Computed values

compound & symmetry & case & functional & remark & result \\
\hline
non-crystalline As$_2$Se$_3$ & - & reaction Se-Se + HCl → Se-Cl + H-Se of one molecule with one Se-Se bond, one bond, 2.36 Å, low-TS site, attacked Se: 1 Se, 1 As, leaving Se: 1 Se, 1 As, at 99° to the bond & r2SCAN+rVV10 & this method missed its lab check on reaction energies; a learned potential made the glass & reaction energy (from the free gas and the empty glass, negative if favourable) 0.52 eV \\
elementary step CF$_2$O* + * → CFO* + F* on Pt(111) & - & - & rev-vdW-DF2 & not checked against measurements & reaction energy (each species adsorbed separately) -0.01 eV \\
Ru(EtCp) adsorbed on Al/Ru-terminated RuAl(110) & - & - & r2SCAN+rVV10//rev-vdW-DF2 & the same calculation in rev-vdW-DF2 missed its lab check; the slab's lower magnetic state isn't used & formation energy (against Ru(s), CH4(g) and H2(g)) 6.47 eV \\
rutile SnO2 & P42/mnm & Br migration by the interstitial mechanism, path: the lowest for long-range travel along one line, charge +1 & HSE06 & a rival form or path lies close; not checked against measurements & migration volume (positive if pressure raises the barrier) -0.8 Å³; slope of the migration barrier with tensile biaxial strain in the (001) plane -96 meV/%; slope of the migration barrier with tensile strain under uniaxial stress along [100] (minimum over orientations) -61 meV/%; slope of the migration barrier with tensile strain under uniaxial stress along [100] (maximum over orientations) 21 meV/% \\